Calculated properties

Y<sub>3</sub>RuPb<sub>3</sub>Ge<sub>2</sub> (space group P-62m, hexagonal) was studied in PBEsol, where its computed band gap E<sub>g</sub> equals 0.00 eV.
Within PBEsol, SrSbAsO<sub>6</sub> (space group P312, trigonal) is found to have a refractive index n (λ = 193 nm) of 1.939, an optical extinction coefficient at a wavelength of 193 nm of 0.229, a static refractive index n(0) averaged over directions of 1.877 and a birefringence Δn (n<sub>e</sub> − n<sub>o</sub>) of -0.190.
Within PBEsol+U, Pb<sub>2</sub>NiF<sub>6</sub> (space group P-3m1, trigonal) is found to have a net spin moment of 0.22 μB/atom.
C<sub>2</sub>H<sub>4</sub>S<sub>2</sub> (space group Pna2<sub>1</sub>, orthorhombic) (at 3 GPa) was studied in LDA, where its computed smallest direct gap equals 1.896 eV.